First-principles data

At the r2SCAN level, CrAl (Imma) (remark: doubtful: it includes the strain energy of another functional's geometry) shows an E$_{f}$ of 0.0 eV per atom.
At the PET-OMat-S (machine-learned potential) level, Pt$_{6}$CoAl$_{2}$ (Fmmm) shows an E$_{f}$ of -0.6 eV per atom.
According to r2SCAN+D3(BJ)-ATM, MgBeSe$_{2}$ (Cm) has an E$_{f}$ of -1.1 eV per atom.
According to optPBE-vdW, TiMnCoGe (F-43m) (remark: doubtful: it includes the strain energy of another functional's geometry) has an E$_{f}$ of -0.4 eV per atom.
At the LDA level, CsZnInP$_{2}$ (C2/m) (remark: doubtful: it includes the strain energy of another functional's geometry) shows an E$_{f}$ of -0.3 eV per atom.
According to LDA, Ca$_{2}$AgGa$_{3}$Ge$_{4}$ (P-4m2) (remark: doubtful: it includes the strain energy of another functional's geometry) has an E$_{f}$ of -0.3 eV per atom.
At the PET-OMAD-S (machine-learned potential) level, Y6Cu6Te2Se (P-62m) shows an E$_{f}$ of -0.7 eV per atom.
At the BEEF-vdW level, Au$_{2}$Ag$_{7}$Ga$_{2}$ (C2/m) (remark: doubtful: it includes the strain energy of another functional's geometry) shows an E$_{f}$ of 0.0 eV per atom.
At the r2SCAN level, In$_{2}$Ga$_{3}$AsSb$_{4}$ (Imm2) shows an E$_{f}$ of -0.2 eV per atom.
At the r2SCAN+SOC level, BaYIn$_{2}$ (P4/mmm) shows an E$_{f}$ of -0.6 eV per atom.
At the OFR2 level, SrMgRh$_{4}$ (F-43m) shows an E$_{f}$ of -0.2 eV per atom.
At the PBEsol+D3 level, Cd4HgSeTe4 (I-4) shows an E$_{f}$ of -0.3 eV per atom.
According to SOGGA11, Sr$_{2}$Y$_{2}$Au$_{2}$SeS$_{5}$ (Pm) has an E$_{f}$ of -1.5 eV per atom.
According to r2SCAN, aluminium arsenate (Cmmm) has an E$_{f}$ of -2.2 eV per atom. Experimentally, AlAsO4 (P3121) has a formation enthalpy of -1431.1 kJ/mol (298.15 K).
According to HSE06, Mg$_{2}$In$_{7}$ (P-31m) (remark: doubtful: it includes the strain energy of another functional's geometry) has an E$_{f}$ of 0.0 eV per atom.
At the r2SCAN+rVV10+SOC level, ordered MoS$_{0.5}$Se$_{1.5}$ (Pmn2$_{1}$) shows an E$_{f}$ of -0.8 eV per atom.
At the PBEsol level, W$_{5}$Sn (Cmmm) shows an E$_{f}$ of 0.3 eV per atom.
According to PBEsol, Cu$_{7}$GaSi$_{2}$ (I4/mmm) has an E$_{f}$ of 0.0 eV per atom.
At the BLYP level, TaNb$_{3}$As$_{2}$P$_{2}$ (Cm) (remark: doubtful: it includes the strain energy of another functional's geometry) shows an E$_{f}$ of -0.6 eV per atom.
According to r2SCAN, Fe2Sn3Pb (Fmm2) has an E$_{f}$ of 0.2 eV per atom.
At the r2SCAN level, Nb3FeNi (Fmmm) shows an E$_{f}$ of 0.1 eV per atom.
According to r2SCAN, K$_{2}$NaTiOF$_{5}$ (I4mm) has an E$_{f}$ of -3.3 eV per atom.
According to rev-vdW-DF2, Bi$_{4}$Sb$_{2}$SeTe$_{8}$ (Cm) has an E$_{f}$ of -0.2 eV per atom.
According to r2SCAN+D3(BJ)-ATM, Ca4Ag4Bi3Sb (Pm) has an E$_{f}$ of -0.7 eV per atom.
According to vdW-DF-cx, La2Pt6Zn (P-3m1) (remark: doubtful: it includes the strain energy of another functional's geometry) has an E$_{f}$ of -0.9 eV per atom.
At the PBEsol level, Ba2SnSiGe2 (Pc) shows an E$_{f}$ of -0.5 eV per atom.
At the PBEsol level, Fe$_{2}$PdCo$_{6}$ (C2/m) shows an E$_{f}$ of 0.1 eV per atom.
According to MS0, Cs$_{2}$NbClI$_{5}$ (I4mm) (remark: doubtful: it includes the strain energy of another functional's geometry) has an E$_{f}$ of -1.2 eV per atom.
At the optPBE-vdW level, NaFeP (P4/nmm) (remark: doubtful: it includes the strain energy of another functional's geometry) shows an E$_{f}$ of -0.5 eV per atom.
At the TM level, ordered Sr$_{0.375}$Ca$_{0.625}$ (Cmmm) (remark: doubtful: it includes the strain energy of another functional's geometry) shows an E$_{f}$ of 0.0 eV per atom.
At the PBEsol level, Fe$_{5}$MnCoNi$_{5}$ (Cm) shows an E$_{f}$ of 0.0 eV per atom.
At the PET-OMat-S (machine-learned potential) level, Hf5Zr3S4 (Cm) shows an E$_{f}$ of -1.0 eV per atom.